α-cristobalite SiO2(101) with 4.9 single silanols per nm², reaction O-Al(acac)2* + H2O + H2O → O-Al(OH)(acac)* + Hacac + H2O (co-reactant's ligand exchange; following O-H* + Al(acac)3 → O-Al(acac)2* + Hacac; the grafted Al is bonded to one O of the surface), 1.63 nm² cell / rev-vdW-DF2//r2SCAN+rVV10 (remark: not checked against measurements) / coadsorption energy of the two molecules before reaction (negative when bound): -0.88 eV / E(separated products) − E(separated reactants): 0.91 eV / ΔE_rxn (separated reactants → separated products, best site found): 0.58 eV / E(adsorbed products before desorption) − E(separated reactants): -0.23 eV / desorption energy of the two gas-phase products: 1.15 eV
polar Pca2₁ phase of ZrO₂ with 3.12 cat.% Al and Cl on 1.56% of anion sites, zero stress, single Zr₃₁AlO₆₃Cl SQS cell, homogeneous polarization switching with polar and spacer layers interchanged / r2SCAN+rVV10 (remark: this method missed its lab check; real films switch at far lower fields) / intrinsic Ec from the steepest slope of the path (forward): 9.4 MV/cm / intrinsic Ec from the steepest slope of the path (backward): 5.0 MV/cm
monoclinic HfO₂(001) surface after amination, with 3.8 bridging NH₂ per nm² and 3.8 bridging OH per nm², band of the O-H stretch of hydrogen-bonded OH bonded to two Hf (3 modes per cell) at the reacting site before the step N-H* + MoO2Cl2 → N-MoO2Cl* + HCl, 1.1 nm² supercell / rev-vdW-DF2 / avg. bond length (stretching bonds): 1.011 Å
4H-SiC (P63mc), Al on C's site, on the hexagonal site of C, net spin 2 μB at charge +1 and 1 μB at charge 0 / DFT (r2SCAN) (remark: the same atoms are lower as another defect; the spin is unsure; this method missed its lab check) / (+1/0) level relative to the valence band maximum: 1.00 eV / (+1/0) level's depth below the conduction band minimum: 1.61 eV